Computed values

- Mg$_3$Pb$_2$S$_4$Se (R3m): EV93 (remark: doubtful) directionally averaged hole effective mass (harmonic mean) 2.856 mₑ
- Cd$_2$Mg$_2$Se$_3$Te (C2): r²SCAN directionally averaged hole effective mass (harmonic mean) 0.428 mₑ, modulus of rigidity (Hill average) 15.77 GPa, E$_{Hill}$ 42.60 GPa, VRH Poisson's ratio 0.351, longitudinal wave velocity of the polycrystalline aggregate 3.883 km s⁻¹
- CO$_2$-III (Cmce), at p = 6 GPa: TASK directionally averaged hole effective mass (harmonic mean) 2.281 mₑ
- BiO$_2$Sr$_2$Te$_3$Y (Cm), under biaxial strain of -1.2% in the (001) plane: r²SCAN directionally averaged hole effective mass (harmonic mean) 0.549 mₑ, E$_{strained}$ − E$_{unstrained}$ 2.221 meV/atom, ⟨σ$_∥$⟩ (tension positive) -1.000 GPa
- YHI2 (P63/mmc): r2SCAN-L directionally averaged hole effective mass (harmonic mean) 1.690 mₑ
- Nb$_2$Re$_2$S$_7$Te (Pm), uniaxial [010] strain of +1.5%, laterally clamped: r2SCAN+rVV10 directionally averaged hole effective mass (harmonic mean) 1.032 mₑ
- KLi3Ta4O12 (Im-3): GGA-PBEsol (remark: doubtful) directionally averaged hole effective mass (harmonic mean) 2.230 mₑ
- Tl4C2Te5Se (C2): GLLB-SC directionally averaged hole effective mass (harmonic mean) 0.671 mₑ
- HfS$_2$ (P4$_2$/nmc): PBEsol+SOC directionally averaged hole effective mass (harmonic mean) 0.345 mₑ
- SiC2N4 (Pn-3m): HSE06 (remark: doubtful) directionally averaged hole effective mass (harmonic mean) 0.840 mₑ
- LaLiF4 (P4/mmm): r²SCAN (remark: doubtful) directionally averaged hole effective mass (harmonic mean) 2.731 mₑ
- Al$_5$As$_3$P$_2$ (Imm2): TASK directionally averaged hole effective mass (harmonic mean) 0.417 mₑ
- CsTlIn2Cl4 (P2/m), on the lattice of RbTlIn2Cl4: r²SCAN (remark: doubtful) directionally averaged hole effective mass (harmonic mean) 1.352 mₑ
- C3H9ClSi (P21/m): BLYP+D3 (remark: doubtful) directionally averaged hole effective mass (harmonic mean) 2.250 mₑ
- Al$_3$As$_3$In$_2$Sb$_2$ (Imm2), under biaxial strain of +0.5% in the (001) plane: GGA-PBEsol directionally averaged hole effective mass (harmonic mean) 0.100 mₑ, E$_{strained}$ − E$_{unstrained}$ 0.334 meV/atom, ⟨σ$_∥$⟩ (tension positive) 0.400 GPa
- Ca$_4$O$_{10}$Ti$_3$ (I4/mmm), at p = 10 GPa: GGA-PBEsol directionally averaged hole effective mass (harmonic mean) 1.216 mₑ